DFT results

Task: estimate the rev-vdW-DF2 result for solid In2(C8H18As)2(Et)4 (C8H18As has SMILES CC(C)(C)[As-]C(C)(C)C) (P2/c molecular crystal with 2 formula units in the primitive unit cell).
Answer: lowest non-acoustic phonon frequency at the Gamma point 16 cm⁻¹